First-principles data

Calculations on a full inhibitor layer of dichlorodimethylsilane (bound by SiMe2Cl2 + H* → SiC2H6Cl* + HCl) on amorphous HfO2 with 6.7 OH per 100 Å² of surface (1.19 nm² surface unit cell, packing density 3.3 molecules/nm²) with HSE06-D3(BJ)//r²SCAN+rVV10 (remark: r2SCAN+rVV10 missed its lab check on layers' densities and losses; one patch of a glass that a learned potential made) yield a mean reaction energy per molecule of -0.48 eV.

Calculations on bis(ethylbenzene)molybdenum adsorbed on amorphous SiO2 with Si-bound CH3 groups at an areal density of 4.1 nm⁻² (1.45 nm² supercell) with transition-state theory on r²SCAN+rVV10 (remark: not checked against measurements; one patch of a glass that a learned potential made; the slab may have a lower form) yield a Arrhenius activation energy of molecular desorption (250 °C) of 0.59 eV, a log10 of the prefactor of molecular desorption in s⁻¹ (250 °C) of 17.9, a log10 of the rate constant of molecular desorption in s⁻¹ (150 °C) of 10.9 and a log10 of the rate constant of molecular desorption in s⁻¹ (250 °C) of 12.2.

Calculations on the reaction N-H* + Rh(acac)3 → N-Rh(acac)2* + Hacac (Rh(acac)3 = tris(acetylacetonato)rhodium) on amorphous Si3N4 with 4.3 NH2 and 4.3 NH per nm² (2.33 nm² cell, gas at 10 Pa) with transition-state theory on HSE06-D3(BJ)//r²SCAN+rVV10 (remark: not checked against measurements; its edge-sharing tetrahedra may be unusually reactive; one patch of a glass that a learned potential made; the slab has a lower form) yield a Arrhenius activation energy of desorption of the gaseous product (250 °C) of 1.13 eV and a log10 of the rate constant of desorption of the gaseous product in s⁻¹ (250 °C) of 8.5.

Calculations on the reaction [C4H9S]* + MoCl5 → Cl* + [C4H9S]MoCl4 at a full inhibitor layer of butanethiol (bound by BuSH → C4H9S* + ½ H2; 5.9 per nm²) on clean (100) surface of copper (1.01 nm² surface unit cell, gas-phase pressure of 10 Pa) with transition-state theory on r²SCAN+rVV10 (remark: not checked against measurements; a lower path may exist; an inhibitor lifts off the surface, over an unknown barrier; each molecule is taken to wait as the bound ion; from a constrained structure, not a true saddle; includes a rearrangement of the surface; other bonds change too; the adsorbed precursor is ionized, so this holds only at about one per cell; the top may be a constrained point on the way into the layer; with estimated vibrations) yield a log10 of the net rate per site in s⁻¹, ignoring competing reactions (250 °C) of -1.5, a log10 of the net rate per site in s⁻¹, ignoring competing reactions (400 °C) of -1.2 and a log10 of the net rate per site in s⁻¹, ignoring competing reactions (550 °C) of -1.1.

Calculations on the reaction [C4H9O3P]* + HfCl4 → Cl* + [C4H9O3P]HfCl3* at a full inhibitor layer of butylphosphonic acid (bound by BuPO3H2 → PC4H10O3* + H*; 2.8 per nm²), less one molecule per cell, on Co native oxide surface model: wurtzite CoO(0001), 5.7 OH/nm², all bridging (1.40 nm² surface unit cell, gas-phase pressure of 10 Pa) with transition-state theory on optB88-vdW//r²SCAN+rVV10 (remark: not checked against measurements; from a constrained structure, not a true saddle; this method nearly closes the oxide's gap; with estimated vibrations) yield a log10 of the rate constant of the reaction from the adsorbed state in s⁻¹ (250 °C) of 2.4.

With transition-state theory on r²SCAN+rVV10, we obtain for the reaction CoCp2 → Co(C5H5)* + C5H5* (CoCp2 = bis(cyclopentadienyl)cobalt) at a full inhibitor layer of butanethiol (bound by BuSH → C4H9S* + ½ H2; 6.1 per nm²), less one molecule per cell, on clean (0001) surface of cobalt (1.47 nm² surface unit cell, gas-phase pressure of 10 Pa) (remark: not checked against measurements; a surface atom is drawn up, over an unknown barrier; from a constrained structure, not a true saddle; the final products' energy is unknown; the inhibitors move aside, over an unknown barrier; with estimated vibrations) a log10 of the net rate per site in s⁻¹, ignoring competing reactions (150 °C) of -43.8, a log10 of the net rate per site in s⁻¹, ignoring competing reactions (250 °C) of -35.7 and a log10 of the net rate per site in s⁻¹, ignoring competing reactions (350 °C) of -30.1.

Calculations on the reaction O-H* + Hf(OtBu)4 → O-Hf(OtBu)3* + tBuOH (Hf(OtBu)4 = tetrakis(tert-butoxo)hafnium) on 4H-SiC(0001) surface with one OH group bonded to each topmost Si (1.80 nm² surface unit cell, gas-phase pressure of 10 Pa) with transition-state theory on ωB97M-V//r²SCAN+rVV10 (remark: r2SCAN+rVV10 missed its lab check on sticking probabilities; on the hexagonally stacked one of this polytype's two terraces) yield a log10 of the net rate per site in s⁻¹, ignoring competing reactions (150 °C) of -1.0, a log10 of the net rate per site in s⁻¹, ignoring competing reactions (250 °C) of -2.2, a log10 of the net rate per site in s⁻¹, ignoring competing reactions (350 °C) of -3.0 and a log10 of the net rate per site in s⁻¹, ignoring competing reactions (450 °C) of -3.6.

With r²SCAN+rVV10, we obtain for H2O adsorbed on a full inhibitor layer of 1,3-dimethylimidazol-2-ylidene (bound by IMe → C5H7N2* + ½ H2; 3.4 per nm²) on bare W(110) (1.48 nm² cell) (remark: this method missed its lab check on layers' densities and losses) a molecular adsorption energy (negative if bound) of -0.41 eV.